Calculated properties

conversion of adsorbed MoHF₄ and adsorbed hydrogen into adsorbed MoF₄ and adsorbed H₂ on Mo(110)
functional: r2SCAN+rVV10//rev-vdW-DF2
remark: the same calculation in rev-vdW-DF2 missed its lab check; only an estimate, as no saddle converged
activation barrier from the separately adsorbed reactants: 1.81 eV